third transition state in the aqueous cleavage of the Ge-O bond of Ge(OH)3-OSiH3 (a cluster model of SiGe's oxide) by acid hydrolysis with H3O⁺, 6 further explicit waters, etchant at 1 mol/L, associative path; at this point: Ge-O breaks and 2 H transfers; B3LYP-D4/C-PCM; Ge–O distance to the leaving group 2.107 Å; imaginary-mode frequency ν<sub>i</sub> (magnitude) 370 cm⁻¹
first transition state in the aqueous cleavage of the Ge-O bond of Ge(OH)3-OSiH3 (a cluster model of SiGe's oxide) by water, 6 further explicit waters, in pure water, associative path; at this point: Ge-O forms; B3LYP-D4/C-PCM; Ge–O distance to the leaving group 1.791 Å; imaginary-mode frequency ν<sub>i</sub> (magnitude) 53 cm⁻¹; length of the forming Ge–O bond 2.470 Å; angle between the incoming and leaving groups at the reaction center 177 degrees
the intermediate in the aqueous cleavage of the Ge-O bond of Ge(GeH3)3-OGeH3 (a cluster model of germanium's native oxide) by HF2⁻, 3 further explicit waters, etchant at 1 mol/L, associative path; at this point: adduct; B3LYP-D4/C-PCM; Ge–O distance to the leaving group 1.970 Å; Ge–F bond distance (new bond) 2.373 Å; new bond–leaving group bond angle 178 degrees
first transition state in the aqueous cleavage of the Ge-O bond of Ge(OH)3-OSiH3 (a cluster model of SiGe's oxide) by HF2⁻, 2 further explicit waters, etchant at 1 mol/L, associative path; at this point: Ge-F forms; B3LYP-D4/C-PCM; Ge–O distance to the leaving group 1.795 Å; imaginary-mode frequency ν<sub>i</sub> (magnitude) 102 cm⁻¹; length of the forming Ge–F bond 2.396 Å; angle between the incoming and leaving groups at the reaction center 171 degrees
the first intermediate in the aqueous cleavage of the Ge-O bond of Ge(OGeH3)2(OH)-OGeH3 (a cluster model of GeO2) by H2O2 (keeping its O-O bond), 3 further explicit waters, etchant at 1 mol/L, associative path; at this point: adduct; B3LYP-D4/C-PCM; Ge–O distance to the leaving group 1.866 Å
fourth intermediate in the aqueous cleavage of the Ge-O bond of Ge(OH)3-OGe(OH)3 (a cluster model of GeO2) by oxalic acid, 3 further explicit waters, etchant at 1 mol/L, associative path; at this point: adduct; B3LYP-D4/C-PCM; Ge–O distance to the leaving group 1.963 Å
the first intermediate in the aqueous cleavage of the Ge-O bond of Ge(OH)F2-OSiH3 (a cluster model of SiGe's oxide) by water, 3 further explicit waters, in pure water, associative path; at this point: adduct; B3LYP-D4/C-PCM; Ge–O distance to the leaving group 1.778 Å
fourth transition state in the aqueous cleavage of the Ge-O bond of Ge(OH)3-OH by water, 3 further explicit waters, in pure water, associative path; at this point: Ge-O breaks; B3LYP-D4/C-PCM; Ge–O distance to the leaving group 2.480 Å; imaginary-mode frequency ν<sub>i</sub> (magnitude) 30 cm⁻¹